Calculated properties

crystal  symmetry  functional  result
trigonal HfTiInC  P-3m1  DFT (r2SCAN)  average QTAIM atomic volume of Hf 14.0 Å^3; average QTAIM atomic volume of Ti 10.5 Å^3; average QTAIM atomic volume of In 26.8 Å^3; average QTAIM atomic volume of C 14.1 Å^3
tetragonal InHCl  I4/mmm  r²SCAN+rVV10  average QTAIM atomic volume of In 34.2 Å^3; average QTAIM atomic volume of H 9.8 Å^3; average QTAIM atomic volume of Cl 28.5 Å^3
La3MgIn2  P4/mmm  DFT (r2SCAN)  average QTAIM atomic volume of La 28.2 Å^3; average QTAIM atomic volume of Mg 29.1 Å^3; average QTAIM atomic volume of In 37.2 Å^3
rhombohedral CaY2MgAu4  R-3m  DFT (r2SCAN)  average QTAIM atomic volume of Ca 12.9 Å^3; average QTAIM atomic volume of Y 15.2 Å^3; average QTAIM atomic volume of Mg 6.7 Å^3; average QTAIM atomic volume of Au 30.9 Å^3
hexagonal BaPt2In  P63/mmc  DFT (r2SCAN)  average QTAIM atomic volume of Ba 28.5 Å^3; average QTAIM atomic volume of Pt 27.0 Å^3; average QTAIM atomic volume of In 21.7 Å^3
orthorhombic Rb2CdSiO4  C2221  DFT (r2SCAN)  average QTAIM atomic volume of Rb 24.1 Å^3; average QTAIM atomic volume of Cd 15.3 Å^3; average QTAIM atomic volume of Si 2.9 Å^3; average QTAIM atomic volume of O 16.2 Å^3
CuZn2Ga  Pmmn  DFT (r2SCAN)  average QTAIM atomic volume of Cu 13.6 Å^3; average QTAIM atomic volume of Zn 13.4 Å^3; average QTAIM atomic volume of Ga 15.5 Å^3
ScSeI  Pmmn  r²SCAN+rVV10  average QTAIM atomic volume of Sc 10.8 Å^3; average QTAIM atomic volume of Se 33.7 Å^3; average QTAIM atomic volume of I 47.8 Å^3
tetragonal Ca4SbAs2  I-42d  r²SCAN+rVV10  average QTAIM atomic volume of Ca 14.8 Å^3; average QTAIM atomic volume of Sb 46.3 Å^3; average QTAIM atomic volume of As 40.7 Å^3
Fe4CoNi  C2/m  DFT (r2SCAN)  average QTAIM atomic volume of Fe 11.3 Å^3; average QTAIM atomic volume of Co 11.9 Å^3; average QTAIM atomic volume of Ni 12.3 Å^3
trigonal Pb5Bi2Po2S6  P-3m1  r²SCAN+rVV10  average QTAIM atomic volume of Pb 24.5 Å^3; average QTAIM atomic volume of Bi 26.2 Å^3; average QTAIM atomic volume of Po 41.5 Å^3; average QTAIM atomic volume of S 28.1 Å^3
monoclinic In2GaBi  P21/m  r²SCAN+rVV10  average QTAIM atomic volume of In 25.3 Å^3; average QTAIM atomic volume of Ga 21.2 Å^3; average QTAIM atomic volume of Bi 31.4 Å^3
HfZrNb2  Cmm2  DFT (r2SCAN)  average QTAIM atomic volume of Hf 21.7 Å^3; average QTAIM atomic volume of Zr 20.2 Å^3; average QTAIM atomic volume of Nb 19.7 Å^3
triclinic Ag2VO2(AsO4)  P-1  DFT (r2SCAN)  average QTAIM atomic volume of Ag 18.6 Å^3; average QTAIM atomic volume of V 6.6 Å^3; average QTAIM atomic volume of As 7.5 Å^3; average QTAIM atomic volume of O 13.2 Å^3
monoclinic Na3CePu2Se6  C2/m  r²SCAN+rVV10  average QTAIM atomic volume of Na 9.7 Å^3; average QTAIM atomic volume of Ce 21.1 Å^3; average QTAIM atomic volume of Pu 21.6 Å^3; average QTAIM atomic volume of Se 37.9 Å^3
tetragonal Ti2MoPt  P4/mmm  DFT (r2SCAN)  average QTAIM atomic volume of Ti 9.7 Å^3; average QTAIM atomic volume of Mo 19.3 Å^3; average QTAIM atomic volume of Pt 23.0 Å^3
monoclinic Ni4Au2Si7  C2/m  DFT (r2SCAN)  average QTAIM atomic volume of Ni 12.7 Å^3; average QTAIM atomic volume of Au 20.4 Å^3; average QTAIM atomic volume of Si 12.5 Å^3
cubic CaLaCu2  Fm-3m  DFT (r2SCAN)  average QTAIM atomic volume of Ca 14.6 Å^3; average QTAIM atomic volume of La 24.6 Å^3; average QTAIM atomic volume of Cu 26.5 Å^3
monoclinic ScCuZn3  P21/m  DFT (r2SCAN)  average QTAIM atomic volume of Sc 11.9 Å^3; average QTAIM atomic volume of Cu 16.6 Å^3; average QTAIM atomic volume of Zn 16.3 Å^3
triclinic Cs3Mo6O2(PO4)2(P2O7)4  P-1  r²SCAN+U  average QTAIM atomic volume of Cs 36.7 Å^3; average QTAIM atomic volume of Mo 11.0 Å^3; average QTAIM atomic volume of P 2.8 Å^3; average QTAIM atomic volume of O 16.1 Å^3
monoclinic NiGa2MoO6  C2/c  r²SCAN+U  average QTAIM atomic volume of Ni 8.8 Å^3; average QTAIM atomic volume of Ga 8.7 Å^3; average QTAIM atomic volume of Mo 10.5 Å^3; average QTAIM atomic volume of O 12.6 Å^3
orthorhombic Sr4Pt3Cu  Pmm2  DFT (r2SCAN)  average QTAIM atomic volume of Sr 20.4 Å^3; average QTAIM atomic volume of Pt 34.9 Å^3; average QTAIM atomic volume of Cu 27.6 Å^3
trigonal KPbBiBr6  P-31c  r²SCAN+rVV10  average QTAIM atomic volume of K 22.3 Å^3; average QTAIM atomic volume of Pb 25.4 Å^3; average QTAIM atomic volume of Bi 22.0 Å^3; average QTAIM atomic volume of Br 42.9 Å^3
hexagonal Pt3CrO8  P63mc  DFT (r2SCAN)  average QTAIM atomic volume of Pt 12.7 Å^3; average QTAIM atomic volume of Cr 7.6 Å^3; average QTAIM atomic volume of O 11.6 Å^3